Computed values

1. gaseous CClBr2I, name: dibromochloroiodomethane: G0W0@ωB97X-D3(BJ)//ωB97X-D3(BJ) (remark: not checked against measurements) electron binding energy of occupied level 10, numbered downward from the highest with degenerate levels taken together 22.5 eV, electron binding energy of occupied level 11, numbered downward from the highest with degenerate levels taken together 24.9 eV, electron binding energy of occupied level 12, numbered downward from the highest with degenerate levels taken together 25.4 eV, electron binding energy of occupied level 13, numbered downward from the highest with degenerate levels taken together 28.1 eV